* monoclinic BaBr$_4$Pb [P2$_1$/m, monoclinic]: HSE06 theoretical smallest direct gap 4.19 eV
* LiSbSe2 [P-3m1]: r2SCAN+rVV10 E$_f$ -0.68 eV per atom
* rhombohedral HfKLuO$_6$Pt [R3, rhombohedral]: r2SCAN+rVV10 ρ 9.06 g/cm³, energy relative to the most stable decomposition products 140 meV per atom, atomisation energy per atom 6.08 eV per atom
* LBO (LiB3O5) [Pna21]: r2SCAN+rVV10 total magnetic moment per atom 0.00 μB per atom